Within PBE, a NaCl-type CdTe(110) slab (6.4 Å thick film) is found to have a density of electronic states g(E) within roughly 0.2 eV on either side of the Fermi level of 0.420 states/eV per atom. a SrNi₂Ge₂(100) slab (I4/mmm) (8.4 Å thick film) was studied in PBEsol, where its density of electronic states g(E) within roughly 0.2 eV on either side of the Fermi level equals 0.584 states/eV per atom. The (10-10) surface of Co2AlPb2 (P-3m1) (10.4 Å film) was studied in PBE+rVV10L, where its density of electronic states g(E) within roughly 0.2 eV on either side of the Fermi level equals 0.960 states/eV per atom. Within PBEsol, a Ta₂NbGe₆(001) slab (C222) (6.8 Å thick film) is found to have a density of electronic states g(E) within roughly 0.2 eV on either side of the Fermi level of 0.934 states/eV per atom. Within PBEsol, RuCoSi2 (P21) is found to have a density of electronic states g(E) within roughly 0.2 eV on either side of the Fermi level of 0.566 states/eV per atom, a DOS spin polarization near EF of -13.15 % and a largest single-site spin moment (m_max) of 0.593 μ_B. Within PBEsol, a RuRh(112̄0) slab (R3̄m) (8.0 Å thick film) is found to have a density of electronic states g(E) within roughly 0.2 eV on either side of the Fermi level of 1.442 states/eV per atom. a WMoGeSi₃(010) slab (Amm2) (6.8 Å thick film) was studied in PBE+rVV10L (remark: doubtful), where its density of electronic states g(E) within roughly 0.2 eV on either side of the Fermi level equals 0.665 states/eV per atom. Within PBE, an AlCu(110) slab (P4/mmm) (9.8 Å thick film) is found to have a density of electronic states g(E) within roughly 0.2 eV on either side of the Fermi level of 0.379 states/eV per atom. a MnGaGe(100) slab (P4/nmm) (9.9 Å thick film) was studied in PBEsol, where its density of electronic states g(E) within roughly 0.2 eV on either side of the Fermi level equals 0.486 states/eV per atom, its DOS spin polarization near EF equals -16.05 % and its largest single-site spin moment (m_max) equals 2.808 μ_B. Within r2SCAN, a (0001) surface slab of Fe (thickness ~10 Å, Ni replacing the outermost Fe atoms) is found to have a density of electronic states g(E) within roughly 0.2 eV on either side of the Fermi level of 0.645 states/eV per atom, a DOS spin polarization near EF of -58.55 % and a largest single-site spin moment (m_max) of 2.728 μ_B. Within optB86b-vdW, the (100) surface of PtNiGe2 (Pmn21) (7.2 Å film) is found to have a density of electronic states g(E) within roughly 0.2 eV on either side of the Fermi level of 0.472 states/eV per atom. NiCu (Pm3̄m) was studied in PBE (remark: doubtful), where its density of electronic states g(E) within roughly 0.2 eV on either side of the Fermi level equals 1.248 states/eV per atom and its DOS spin polarization near EF equals -55.82 %.